First-principles data

Crystal, Symmetry, Case, Method, Remark, Result
beta-Si3N4, P63/m, "Si on N's site, on the N site with 3 Si neighbours at a mean 1.73 Å, net spin 0 μB at charge +1 and 1 μB at charge 0", r²SCAN, one charge is never the lowest (negative U); such values missed their lab check, emission width at 0 K (electron capture at charge +1) 0.49 eV; emission width at 0 K (hole capture at charge 0) 0.43 eV
a free-standing (100) film of 8 cation layers cut from tetragonal (P42/nmc) HfO2, -, "indexed on a 3.6 × 3.6 × 5.2 Å cell, with 4 H2O taken up on each face per 37 Å² cell", r²SCAN+rVV10, not checked against measurements; it may have no barrier to the lower form; some molecules are loosely bound and turn easily; sensitive to the arrangement of H; only metastable, change from the bulk in the spacing between cation layers 7 and 8 (counted from the face with the higher vacuum level) -16.6 %
"silanol-terminated SiO2(101) in the α-cristobalite structure, α_OH = 4.9 OH/nm² (single silanols only)", -, "reaction O-AlCl2* + NH3 → O-AlCl(NH2)* + HCl (co-reactant's ligand exchange; following O-H* + AlCl3 → O-AlCl2* + HCl; the grafted Al is bonded to one O and one OH of the surface), in-plane supercell area 1.63 nm²", RPBE//r²SCAN+rVV10, not checked against measurements, adsorption energy before reaction (negative if bound) -0.55 eV; reaction energy (from the separated reactants to the separated products) 0.68 eV
hydroxylated (0001) surface of α-Al2O3 at a bridging OH coverage of 15.3 nm⁻², -, "band of the antisymmetric Si-C stretch of CH3 bonded to Si (mixed with the rock of CH3 bonded to Si; 2 modes per cell) at the reacting site after the step O-H* + SiMe3Cl → O-SiMe3* + HCl, 1.4 nm² per periodic cell", rev-vdW-DF2, not checked against measurements; the product may have lower forms, "infrared intensity (per cell, field normal to the surface) 0.5 km/mol"
dissociation of adsorbed C2H5 into adsorbed C2H4 and H on Ru(0001), -, -, rev-vdW-DF2, this method missed its lab check, activation barrier from the adsorbed reactant 0.22 eV
Pt–Cl bond breaking in PtCl* to yield Pt* and Cl* on Si-terminated PtSi(011) (crystal axes b < a < c), -, -, harmonic transition-state theory on rev-vdW-DF2, this method missed its lab check on barriers; an earlier saddle may be higher, "log10 of the forward rate constant in s⁻¹ (200 °C) 7.6; log10 of the forward rate constant in s⁻¹ (300 °C) 8.4; log10 of the forward rate constant in s⁻¹ (400 °C) 8.9; log10 of the backward rate constant in s⁻¹ (300 °C, per site at unit coverages) 5.8"
gaseous BEt2, -, -, PBE0-D3(BJ), -, B-C distance (centre to ligand) 1.545 Å; intrinsic atomic orbital charge on the central B 0.23 e; Bader charge on the central B 1.37 e
amorphous InGaZnO4 of low density (5.53 g/cm³), -, "Zn atom (bonded to 5 O; to 4 O without the defect; 3.93 Å from the defect) at interstitial H (charge +1; as a hydroxyl; nearest metals Zn at 2.5 Å, In at 2.6 Å, In at 2.6 Å, In at 2.7 Å and Ga at 2.9 Å)", r²SCAN, such values missed their lab check; a learned potential made the glass, quadrupole coupling C_Q of ⁶⁷Zn -22.9 MHz; field-gradient asymmetry η 0.34